Simulation summary

Task: estimate the revPBE result for Ni.
Answer: density of states N(E) averaged over approximately E_F ± 0.2 eV 1.715 states/eV per atom, ⟨v_F⟩ 2.750 10⁵ m/s, spin polarization near the Fermi level -79.92 %, modulus of rigidity (Hill average) 87.92 GPa, E_VRH 226.9 GPa and elastic stiffness c11 254.2 GPa
In experiments on Ni (Fm-3m), the shear modulus is 80 GPa, the Young's modulus is 207 GPa and the C11 is 250 GPa (single crystal, 298 K, demagnetised).

Q: What does PBEsol give for FeNiP2Br2 (Pm) (at 6 GPa)?
A: The density of states N(E) averaged over approximately E_F ± 0.2 eV is 0.535 states/eV per atom.